linear response in r2SCAN gives FeB-type ZrSi an electron-phonon coupling parameter λ_el-ph of 0.15.

r²SCAN predicts that BaIr2In5(001) surface (Immm, #71) has a vacuum work function of 3.29 eV.